First-principles data

Compound, Symmetry, System, Method, Remark, Lowest optical phonon at the zone centre (negative if imaginary) [cm⁻¹]
Mo2FePt9, #123, -, PET-OMat-S (machine-learned potential), -, 60.44
CrRh2, #139, -, MACE-MPA-0 (machine-learned potential), -, 109.7
SrCu2PbSb2, #164, -, PET-MAD-S 1.6 (machine-learned potential), -, 33.20
Zr2FeSi2, #12, -, PET-OMat-S (machine-learned potential), -, 127.2
Fe4CoMn3B4, Amm2, -, PET-OMat-S (machine-learned potential), -, 163.0
TaNbSn4, I422, -, SevenNet-l3i5 (machine-learned potential), -, 28.56
Ag2MgCl2Br2, Cmmm, -, SevenNet-0+D3(BJ) (machine-learned potential), -, 17.71
NiAg2Al3, #156, -, MACE-MPA-0 (machine-learned potential), -, 37.67
Fe4Al3, I4/mmm, -, EAM (force field), doubtful: it relaxed to a cell whose proportions differ from the given one's by over 8%, 83.16
C10H24N2NiO6, #5, at 2 GPa, r2SCAN+rVV10, -, -55.41
CuAu-ordered Ga2PAs, P-4m2, -, DFT (PBEsol), -, 85.30
LaHgGa, P63/mmc, -, PET-OMat-S (machine-learned potential), -, -96.21
Mn4Co3Ni, #123, -, DFT (r2SCAN), -, 114.9
C2H6Cd, #14, -, rVV10, -, 26.05
Ti2WRuN4, #187, -, DFT (PBEsol), -, -47.41
rock salt LuBi, #225, -1.5% uniaxial strain along [001], DFT (PBEsol), -, 118.8